DFT results

Compound & Space group & System & Theory & Remark & Result & experiment \\
\hline
In3B5N5As3 & P3m1 & - & SevenNet-l3i5 (machine-learned potential) & doubtful: it includes the strain energy of another functional's geometry & E$_{form}$ 0.41 eV atom⁻¹ & - \\
Pb2OSe & P4/nmm & - & HSEsol & - & calculated band gap 1.45 eV & - \\
Cs2MnFeC6N6 & Fm-3m & - & PBEsol+SOC & - & maximum atom-resolved spin moment 4.411 μ_B; largest magnitude of the atomic orbital moment μ$_L$ 0.002 μ_B & - \\
AuCuSO & R3m & - & DFT (PBEsol) & doubtful: the cell is unstable against strain in DFT & elastic stiffness coefficient c$_{11}$ 67.66 GPa; elastic stiffness coefficient c$_{12}$ 94.87 GPa; elastic stiffness coefficient c$_{13}$ 98.13 GPa; elastic stiffness coefficient c$_{33}$ 218.3 GPa; elastic stiffness coefficient c$_{44}$ 2.26 GPa & - \\
Ag3O2 & R-3m & - & r2SCAN-L & - & D(E) averaged from about 0.2 eV below to about 0.2 eV above E$_F$ 0.847 states/eV per atom & - \\
Hf$_3$Zr$_3$PdSb$_2$ & P$\bar{6}$2m & +3% biaxial strain in the (0001) plane & r2SCAN meta-GGA & - & lattice strain perpendicular to the (0001) planes -2.523 % & - \\
La$_2$GeBr$_2$ & P$\bar{3}$m1 & +1.12% shear strain between [1-100] and [11-20] & HSE06+D3 & - & calculated band gap 0.70 eV & - \\
Ge$_3$SSe$_3$Te$_2$ & Cm & - & r2SCAN+rVV10 & - & D(E) averaged from about 0.2 eV below to about 0.2 eV above E$_F$ 0.329 states/eV per atom & - \\
W$_2$MoS$_2$Se$_2$Te$_2$ & P3m1 & -3% biaxial strain in the (0001) plane & SevenNet-0+D3(BJ) (machine-learned potential) & - & mean atomic volume 20.0 Å3/atom & - \\
AuCu$_3$ & P4/nmm & - & PET-MAD-S 1.6 (machine-learned potential) & without LO-TO splitting & highest phonon wavenumber at q = 0 (without LO–TO splitting) 236 cm-1 & - \\
C$_6$H$_5$IN$_2$ & P$\bar{1}$ & - & DD-RSH-CAM & - & calculated band gap 3.43 eV & - \\
YSc3O6 & R-3 & - & DFT (PBEsol) & - & E$_{form}$ -3.56 eV atom⁻¹ & - \\
Ba$_2$Cu$_2$NiO$_2$Se$_2$ & I4/mmm & - & SevenNet-l3i5 (machine-learned potential) & - & isotropic shear modulus μ (Hill approximation) 29.87 GPa; Young's modulus (Voigt–Reuss–Hill average) 77.73 GPa; elastic stiffness coefficient c$_{11}$ 120.9 GPa; elastic stiffness coefficient c$_{12}$ 35.38 GPa; elastic stiffness coefficient c$_{13}$ 49.88 GPa; elastic stiffness coefficient c$_{33}$ 80.42 GPa & - \\
Pd2BiTe & P-6m2 & +1.2% uniaxial strain along [1-100] & BLYP & - & D(E) averaged from about 0.2 eV below to about 0.2 eV above E$_F$ 0.509 states/eV per atom; average Fermi velocity 5.855 10⁵ m/s & - \\
YTeSe2O & P4/nmm & - & HSE06 hybrid DFT & - & D(E) averaged from about 0.2 eV below to about 0.2 eV above E$_F$ 0.108 states/eV per atom & - \\
tin selenide & P$\bar{6}$m2 & - & DFT-LDA & - & calculated band gap 0.00 eV & SnSe (orthorhombic, Pnma): band gap 0.9 eV \\